Simulation summary

NpPt(0 0 1) surface (space group Cmcm, no. 63), terminated by NpPt over NpPt by r2SCAN -> work function 3.3 eV
Ba5Fe4S11(1 0 0) surface (space group Pmn21, no. 31), terminated by S over Ba and BaS, from the bulk band edges by HSE06 -> electron affinity 3.2 eV